DFT results

| Crystal | Theory | Energy at the step's foot relative to the terrace [eV] |
|---|---|---|
| isolated Fe(ads) at step B (triangular microfacet) of Rh(111) | DFT-PBEsol | -0.802 |
| single Ir adatom at a type-A step edge (square microfacet) of Ni(111) | RPBE | -1.255 |